Computed values

r2SCAN meta-GGA run on amorphous InGaZnO4, O atom (bonded to 1 Ga and 2 Zn at 1.82 to 1.97 Å), defect-free, quenched sample 2 (remark: such values missed their lab check; a learned potential made the glass) finished: electric quadrupole coupling constant C_Q of the O-17 nucleus = 4.02 MHz, EFG asymmetry parameter η = 0.51